Relaxed structures from a DFT study of Al on Si's site next to S on O's site in SiO2 (P3221)

They can include metastable forms and reference structures, such as a clean host or a free molecule. Learned potentials proposed many of the starting structures, and made any amorphous part.

A periodic cell (AlO95SSi47, net moment 1 μB), relaxed in r2SCAN:
144
Lattice="-12.2978 4.2601 0 -2.4596 -12.7802 0 7.3787 4.2601 10.8319" pbc="T T T"
Si -13.422 -6.243 0.03
Si -11.03 -2 0.031
Si -8.557 2.245 0.01
O -4.631 -10.276 0.595
O -2.176 -5.944 0.635
O -4.627 -1.802 0.62
O -12.01 2.598 0.582
O -11.967 -6.054 0.705
O -7.111 -5.995 0.693
O -9.568 -1.775 0.675
O -7.107 2.459 0.677
O -9.526 -7.008 0.981
O -4.628 -6.736 1.142
O -7.085 -2.548 1.134
O -2.155 -2.475 1.134
O -4.624 1.77 1.123
O -2.169 -10.986 1.165
O -12.041 -2.485 1.203
O -9.589 1.756 1.152
Si -10.925 -6.741 1.724
Si -3.647 -10.773 1.774
Si -6.073 -6.515 1.818
Si -1.217 -6.472 1.822
Si -8.522 -2.276 1.796
Si -3.611 -2.266 1.791
Si -11.062 2.01 1.752
Si -6.067 1.974 1.811
O -11.539 -8.09 2.346
O 0.618 -3.63 2.294
O -6.577 -7.913 2.443
O -1.793 -7.861 2.413
O -9.043 -3.679 2.426
O -4.114 -3.654 2.445
O -1.698 0.62 2.418
O -6.547 0.578 2.464
O -3.625 -9.655 2.943
O -3.561 -1.139 2.949
O -10.634 -5.742 2.956
O -5.986 -5.412 2.996
O -1.144 -5.38 3.012
O -8.427 -1.183 2.974
O 1.306 -1.208 2.99
O -5.981 3.096 2.976
Si -9.869 -4.47 3.543
Si -7.504 -8.537 3.611
Si -2.682 -8.523 3.591
Si -5.037 -4.266 3.624
Si -0.238 -4.15 3.571
Si -7.493 -0.037 3.626
Si -2.639 0.019 3.59
Si -10.007 4.185 3.576
S 0.807 -7.503 4.149
O -1.22 -2.991 4.137
O -8.434 1.122 4.229
O 1.401 1.123 4.19
O -3.59 1.169 4.204
O -8.438 -7.387 4.252
O -3.594 -7.397 4.29
O -5.975 -3.124 4.265
O -1.726 -9.187 4.718
O -9.055 3.613 4.746
O -8.967 -4.881 4.8
O -4.102 -4.88 4.789
O 0.752 -4.55 4.752
O -6.575 -0.642 4.807
O -1.723 -0.542 4.801
O -4.116 3.654 4.793
Si -8.493 -6.298 5.442
Si -3.589 -6.263 5.442
Si -6.022 -2.016 5.444
Si -1.186 -1.953 5.377
Si -8.522 2.235 5.394
Si -3.614 2.249 5.406
Si 1.289 2.225 5.367
Al 1.367 -5.842 5.667
O -2.111 -6.054 6.045
O 0.297 -1.752 5.987
O -4.546 -1.747 6.036
O -2.146 2.445 6.041
O 2.753 2.509 5.993
O -7.044 -6.066 6.089
O -9.288 -1.596 6.079
O -7.073 2.488 6.055
O 2.76 -2.518 6.545
O 0.308 1.714 6.548
O -4.569 -6.735 6.638
O -2.119 -2.488 6.587
O -4.61 1.751 6.576
O -7.088 6.007 6.564
O -6.94 -2.547 6.663
O 0.355 -6.621 6.817
Si 1.286 -2.286 7.149
Si -3.581 -2.257 7.227
Si -8.423 -2.247 7.248
Si -6.067 1.995 7.22
Si -1.144 1.968 7.214
Si 3.739 2.006 7.179
Si -6.037 -6.526 7.265
Si -1.161 -6.485 7.289
O 0.788 -3.713 7.742
O -9.059 -3.631 7.804
O 3.193 0.623 7.804
O -1.69 -7.882 7.896
O -4.119 -3.638 7.865
O -6.577 0.613 7.874
O -1.662 0.607 7.91
O -4.086 4.865 7.903
O 1.351 -1.185 8.337
O 3.805 3.135 8.328
O -6.006 -5.387 8.409
O -1.222 -5.33 8.433
O -3.536 -1.148 8.405
O -5.999 3.127 8.373
O -1.079 3.107 8.357
O 3.956 -5.489 8.51
Si 2.285 -8.491 8.96
Si -5.054 -4.245 9.036
Si -0.154 -4.242 8.958
Si 2.275 -0.021 8.969
Si -5.069 4.264 9.036
Si -0.168 4.252 9.033
Si -7.462 -0.01 9.075
Si -2.624 0.006 9.063
O -0.966 -2.974 9.516
O 1.345 -7.359 9.618
O 1.341 1.12 9.627
O -6.007 5.425 9.642
O -5.973 -3.093 9.69
O 3.867 -3.136 9.688
O -3.577 1.149 9.69
O -1.122 5.375 9.687
O 0.764 -4.857 10.14
O 3.223 -0.627 10.127
O 5.658 3.666 10.138
O -4.118 -4.879 10.192
O -6.485 -0.561 10.243
O -4.167 3.644 10.224
O 0.761 3.619 10.196
O -1.731 -0.6 10.272
Si 1.287 -6.246 10.783
Si -1.137 -2.009 10.787
Si 3.759 -1.983 10.812
Si 1.296 2.228 10.805
Si 6.207 2.302 10.79
